{"formula": "hydrogen-covered silicon (001) 2×1 surface", "case": "reaction Ge2H6(g) + H* → GeH3* + GeH4(g) (exchange with a surface group; the molecule's Ge atom gives one of its own H atoms to the leaving group, and takes the surface's) at a surface Si atom, lateral cell area of 2.36 nm²", "xc": "r²SCAN+rVV10", "change in activation energy on including ZPE, with the adsorbed state as the initial state [eV]": -0.08, "zero-point correction to E_TS, with the separated reactants as the zero of energy [eV]": -0.05, "ZPE shift of the initial-state adsorption energy (before reaction) [eV]": 0.03, "zero-point energy correction to the reaction energy from the separated reactants to the separated products [eV]": -0.02}
{"formula": "α-cristobalite SiO2(101) with 4.9 F per nm²", "case": "ligand transfer F* + SiCl4 → Cl* + SiFCl3, which hands Cl to a top Si atom (originally bonded to 3 O and 1 F), 1.63 nm² cell", "xc": "r²SCAN+rVV10", "ZPE(TS) − ZPE(adsorbed state) [eV]": -0.02, "ZPE(TS) − ZPE(separated reactants) [eV]": -0.01, "zero-point energy change upon adsorption prior to reaction [eV]": 0.01, "zero-point energy correction to the reaction energy, from separated reactants to separated products [eV]": 0.00}
{"formula": "otherwise clean silicon (001)-2×1 surface with one germanium atom just beneath the site", "case": "reaction PH2* → PH* + H* (decomposition of an adsorbed fragment; the group's H moves to a surface Si atom that is two bonds from its site, and its P atom bonds to a surface Si atom that is bonded to its site) at the two atoms of one dimer (Si-PH2 and Si-H), lateral cell area of 2.36 nm²", "xc": "r²SCAN+rVV10", "remark": "a bare dimer is flat rather than buckled in some state", "ΔE_ZPE of activation [eV]": -0.11, "ZPE(final state) − ZPE(initial state) [eV]": 0.00}
{"formula": "(0001) surface of β-Si3N4 covered by 6.0 NH2 and 6.0 NH per nm²", "case": "reaction N-Hf(C5H5)(NMe2)2* + NH3 + NH3 → N-Hf(C5H5)(NH2)(NMe2)* + HNMe2 + NH3 (co-reactant's ligand exchange; following N-H* + HfCp(NMe2)3 → N-Hf(C5H5)(NMe2)2* + HNMe2; the grafted Hf is bonded to one NH of the surface), lateral cell area of 1.50 nm²", "xc": "r²SCAN+rVV10", "change in activation energy on including ZPE, with the adsorbed state as the initial state [eV]": -0.08, "zero-point correction to E_TS, with the separated reactants as the zero of energy [eV]": 0.07, "zero-point correction to the co-adsorption energy of both molecules before reaction [eV]": 0.15, "zero-point energy correction to the reaction energy from the separated reactants to the separated products [eV]": 0.02}
{"formula": "hydroxylated alpha-Al2O3 (0001) surface with 15.3 bridging OH groups per square nanometre", "case": "reaction O-H* + Hf(OtBu)4 → O-Hf(OtBu)3* + tBuOH (first ligand exchange), lateral cell area of 1.37 nm²", "xc": "r²SCAN+rVV10", "remark": "crowded by its periodic images", "change in activation energy on including ZPE, with the adsorbed state as the initial state [eV]": -0.11, "zero-point correction to E_TS, with the separated reactants as the zero of energy [eV]": -0.16}
{"formula": "bare monoclinic HfO2(-111)", "case": "ligand transfer O* + CF4 → O-CF3* + F*, which hands F to a top Hf atom (originally bonded to 6 O), 1.31 nm² cell", "xc": "r²SCAN+rVV10", "ZPE(TS) − ZPE(adsorbed state) [eV]": -0.05, "ZPE(TS) − ZPE(separated reactants) [eV]": -0.03, "zero-point energy change upon adsorption prior to reaction [eV]": 0.02, "zero-point vibrational energy correction to the reaction energy, separated reactants to product [eV]": 0.03}
{"formula": "stepped 4H-SiC(0001) surface with bilayer steps, H-terminated except at the reaction site", "case": "reaction CH3* + H* → CH2* + H2(g) (elimination from an adsorbed fragment; the group's H leaves with the other site's H) at an atom of a step's edge and the lower terrace's nearest (C-CH3 and Si-H), lateral cell area of 2.62 nm²", "xc": "r²SCAN+rVV10", "ΔE_ZPE of activation [eV]": -0.19, "zero-point vibrational contribution to the energy of reaction to the separated products [eV]": -0.29}
{"formula": "Ge(100)-(2×1), with one Cl on each dimer atom", "case": "etch step (*Ge)2GeCl2 → the surface without it + GeCl2(g) (GeCl2 leaving; once the site has reacted with 1 Cl2), 1.28 nm² cell", "xc": "r²SCAN+rVV10", "remark": "includes the strain of a crowded layer", "ZPE correction to E_a [eV]": -0.04, "ΔZPE for the step to the separated products [eV]": -0.07}
{"formula": "(010) surface of YF3", "case": "ligand transfer F* + BCl3 → Cl* + BFCl2, which hands Cl to a top Y atom (originally bonded to 8 F), A = 1.66 nm² per surface cell", "xc": "r²SCAN+rVV10", "remark": "the saddle may be that of another motion", "ZPE(TS) − ZPE(adsorbed state) [eV]": -0.01, "ZPE(TS) − ZPE(separated reactants) [eV]": 0.03}
{"formula": "otherwise uncovered (10-10) surface of GaN", "case": "reaction CH3* + H* → CH4(g) (recombinative desorption) at two bonded surface atoms (Ga-CH3 and N-H), lateral cell area of 1.32 nm²", "xc": "r²SCAN+rVV10", "ΔE_ZPE of activation [eV]": -0.15, "zero-point vibrational contribution to the energy of reaction to the separated products [eV]": -0.07}
{"formula": "bare tungsten (110) facet", "case": "etch step SF6(g) → 3 F (each on 1 W) + SF3 (near the surface, with no covalent bond to it), where the SF3 is held as a cation (SF6 breaking its S-F bond), A = 1.13 nm² per surface cell", "xc": "r²SCAN+rVV10", "ZPE(TS) − ZPE(adsorbed state) [eV]": -0.10, "ZPE(TS) − ZPE(separated reactants) [eV]": -0.09, "zero-point energy change upon adsorption prior to reaction [eV]": 0, "zero-point vibrational energy correction to the reaction energy, separated reactants to product [eV]": -0.15}
{"formula": "clean antimony-terminated silicon (001) surface, 2×1", "case": "reaction Ge (adatom) + Sb (top layer) → Ge (top layer) + Sb (adatom) (an adatom's exchange into the top layer), lateral cell area of 2.36 nm²", "xc": "r²SCAN+rVV10", "ΔE_ZPE of activation [eV]": -0.01, "ZPE(final state) − ZPE(initial state) [eV]": 0.01}